Calculated properties

[DFT (r2SCAN)] Li6Zr2O7 in C2/c, No. 15: rms displacement u_rms of Li along [100] at T = 298 K = 0.108 Å, rms vibrational amplitude of Li in the b direction at 298 K = 0.110 Å, u_rms of Li along c at 298 K = 0.119 Å, rms displacement u_rms of Zr along [100] at T = 298 K = 0.061 Å, rms vibrational amplitude of Zr in the b direction at 298 K = 0.059 Å, u_rms of Zr along c at 298 K = 0.060 Å
[DFT (r2SCAN)] Tl2SeO4 in Pnma: rms displacement u_rms of Tl along [100] at T = 298 K = 0.187 Å, rms vibrational amplitude of Tl in the b direction at 298 K = 0.211 Å, u_rms of Tl along c at 298 K = 0.213 Å, rms displacement u_rms of Se along [100] at T = 298 K = 0.160 Å, rms vibrational amplitude of Se in the b direction at 298 K = 0.146 Å, u_rms of Se along c at 298 K = 0.164 Å
[DFT (r2SCAN)] Ta2Ir2GaSb in I-42d, No. 122: u_rms of Sb along c at 298 K = 0.059 Å, Sb RMS displacement ⊥ c at 298 K = 0.058 Å
[DFT (r2SCAN)] BiAlCrO6 in P42nm: u_rms of Bi along c at 298 K = 0.050 Å, Bi RMS displacement ⊥ c at 298 K = 0.060 Å, u_rms of Al along c at 298 K = 0.057 Å, Al RMS displacement ⊥ c at 298 K = 0.065 Å, u_rms of Cr along c at 298 K = 0.051 Å, Cr RMS displacement ⊥ c at 298 K = 0.059 Å
[r2SCAN+U] MgCoFe4O8 in R3m: u_rms of O along c at 298 K = 0.071 Å, O RMS displacement ⊥ c at 298 K = 0.071 Å
[r2SCAN+rVV10] ordered In0.5Al0.5Se in I4/mcm, No. 140: u_rms of In along c at 298 K = 0.126 Å, In RMS displacement ⊥ c at 298 K = 0.143 Å, u_rms of Al along c at 298 K = 0.085 Å, Al RMS displacement ⊥ c at 298 K = 0.114 Å, u_rms of Se along c at 298 K = 0.100 Å, Se RMS displacement ⊥ c at 298 K = 0.106 Å
[r2SCAN+rVV10] YPSe3S in P-1: rms displacement u_rms of Y along [100] at T = 298 K = 0.118 Å, rms vibrational amplitude of Y in the b direction at 298 K = 0.143 Å, u_rms of Y along c at 298 K = 0.144 Å, rms displacement u_rms of P along [100] at T = 298 K = 0.117 Å, rms vibrational amplitude of P in the b direction at 298 K = 0.113 Å, u_rms of P along c at 298 K = 0.138 Å
[r2SCAN+U] CuNiO2 in C2/m: rms displacement u_rms of Cu along [100] at T = 298 K = 0.089 Å, rms vibrational amplitude of Cu in the b direction at 298 K = 0.059 Å, u_rms of Cu along c at 298 K = 0.064 Å, rms displacement u_rms of Ni along [100] at T = 298 K = 0.069 Å, rms vibrational amplitude of Ni in the b direction at 298 K = 0.061 Å, u_rms of Ni along c at 298 K = 0.063 Å
[r2SCAN+U] BaCrP2O7 in P-1, No. 2: rms displacement u_rms of Ba along [100] at T = 298 K = 0.104 Å, rms vibrational amplitude of Ba in the b direction at 298 K = 0.103 Å, u_rms of Ba along c at 298 K = 0.087 Å, rms displacement u_rms of Cr along [100] at T = 298 K = 0.078 Å, rms vibrational amplitude of Cr in the b direction at 298 K = 0.120 Å, u_rms of Cr along c at 298 K = 0.082 Å
[r2SCAN+U] iron aluminate in I4_1/amd, No. 141: u_rms of Fe along c at 298 K = 0.062 Å, Fe RMS displacement ⊥ c at 298 K = 0.079 Å, u_rms of Al along c at 298 K = 0.061 Å, Al RMS displacement ⊥ c at 298 K = 0.061 Å, u_rms of O along c at 298 K = 0.065 Å, O RMS displacement ⊥ c at 298 K = 0.066 Å
[DFT (r2SCAN)] Ti3Pt4Bi2Sb2 in I-42m, No. 121: u_rms of Sb along c at 298 K = 0.079 Å, Sb RMS displacement ⊥ c at 298 K = 0.070 Å
[DFT (r2SCAN)] Na2SrMg(PO4)2 in C2/c: rms displacement u_rms of Mg along [100] at T = 298 K = 0.074 Å, rms vibrational amplitude of Mg in the b direction at 298 K = 0.075 Å, u_rms of Mg along c at 298 K = 0.074 Å, rms displacement u_rms of P along [100] at T = 298 K = 0.068 Å, rms vibrational amplitude of P in the b direction at 298 K = 0.067 Å, u_rms of P along c at 298 K = 0.067 Å
[r2SCAN+U] Ba3CaMo2O9 in C2, No. 5: rms displacement u_rms of Ba along [100] at T = 298 K = 0.087 Å, rms vibrational amplitude of Ba in the b direction at 298 K = 0.088 Å, u_rms of Ba along c at 298 K = 0.089 Å, rms displacement u_rms of Ca along [100] at T = 298 K = 0.067 Å, rms vibrational amplitude of Ca in the b direction at 298 K = 0.065 Å, u_rms of Ca along c at 298 K = 0.065 Å
[DFT (r2SCAN)] YbB2O4 in Pbcn: rms displacement u_rms of Yb along [100] at T = 298 K = 0.084 Å, rms vibrational amplitude of Yb in the b direction at 298 K = 0.090 Å, u_rms of Yb along c at 298 K = 0.094 Å, rms displacement u_rms of B along [100] at T = 298 K = 0.077 Å, rms vibrational amplitude of B in the b direction at 298 K = 0.071 Å, u_rms of B along c at 298 K = 0.112 Å
[r2SCAN+rVV10] Sr2SiTe2S2 in P2_1/m, No. 11: rms displacement u_rms of Te along [100] at T = 298 K = 0.115 Å, rms vibrational amplitude of Te in the b direction at 298 K = 0.146 Å, u_rms of Te along c at 298 K = 0.103 Å, rms displacement u_rms of S along [100] at T = 298 K = 0.112 Å, rms vibrational amplitude of S in the b direction at 298 K = 0.097 Å, u_rms of S along c at 298 K = 0.115 Å
[DFT (r2SCAN)] YPdAs in Pnma, No. 62: rms displacement u_rms of As along [100] at T = 298 K = 0.078 Å, rms vibrational amplitude of As in the b direction at 298 K = 0.072 Å, u_rms of As along c at 298 K = 0.078 Å
[r2SCAN+U] MgFeIrO6 in P-31c, No. 163: u_rms of O along c at 298 K = 0.076 Å, O RMS displacement ⊥ c at 298 K = 0.073 Å
[r2SCAN+U] Ca2NbWO6 in P2_1/c, No. 14: rms displacement u_rms of Ca along [100] at T = 298 K = 0.084 Å, rms vibrational amplitude of Ca in the b direction at 298 K = 0.080 Å, u_rms of Ca along c at 298 K = 0.087 Å, rms displacement u_rms of Nb along [100] at T = 298 K = 0.057 Å, rms vibrational amplitude of Nb in the b direction at 298 K = 0.055 Å, u_rms of Nb along c at 298 K = 0.056 Å
[DFT (r2SCAN)] erbium monosilicate in P2_1/c, No. 14: rms displacement u_rms of Er along [100] at T = 298 K = 0.067 Å, rms vibrational amplitude of Er in the b direction at 298 K = 0.063 Å, u_rms of Er along c at 298 K = 0.065 Å, rms displacement u_rms of Si along [100] at T = 298 K = 0.061 Å, rms vibrational amplitude of Si in the b direction at 298 K = 0.059 Å, u_rms of Si along c at 298 K = 0.062 Å
[DFT (r2SCAN)] InGaO3 in R-3, No. 148: u_rms of In along c at 298 K = 0.066 Å, In RMS displacement ⊥ c at 298 K = 0.062 Å, u_rms of Ga along c at 298 K = 0.066 Å, Ga RMS displacement ⊥ c at 298 K = 0.061 Å, u_rms of O along c at 298 K = 0.075 Å, O RMS displacement ⊥ c at 298 K = 0.069 Å
[DFT (r2SCAN)] Y2MgIrO6 in P2_1/c, No. 14: rms displacement u_rms of Ir along [100] at T = 298 K = 0.054 Å, rms vibrational amplitude of Ir in the b direction at 298 K = 0.050 Å, u_rms of Ir along c at 298 K = 0.054 Å, rms displacement u_rms of O along [100] at T = 298 K = 0.079 Å, rms vibrational amplitude of O in the b direction at 298 K = 0.075 Å, u_rms of O along c at 298 K = 0.081 Å
[DFT (r2SCAN)] BiTa7O19 in P-6c2, No. 188: u_rms of Bi along c at 298 K = 0.121 Å, Bi RMS displacement ⊥ c at 298 K = 0.097 Å, u_rms of Ta along c at 298 K = 0.060 Å, Ta RMS displacement ⊥ c at 298 K = 0.072 Å, u_rms of O along c at 298 K = 0.083 Å, O RMS displacement ⊥ c at 298 K = 0.088 Å
[DFT (r2SCAN)] orthorhombic gadolinium molybdate: rms displacement u_rms of O along [100] at T = 298 K = 0.133 Å, rms vibrational amplitude of O in the b direction at 298 K = 0.130 Å, u_rms of O along c at 298 K = 0.131 Å
[r2SCAN+U] AgNiIrF6 in P-31c, No. 163: u_rms of Ag along c at 298 K = 0.105 Å, Ag RMS displacement ⊥ c at 298 K = 0.126 Å, u_rms of Ni along c at 298 K = 0.129 Å, Ni RMS displacement ⊥ c at 298 K = 0.096 Å, u_rms of Ir along c at 298 K = 0.115 Å, Ir RMS displacement ⊥ c at 298 K = 0.090 Å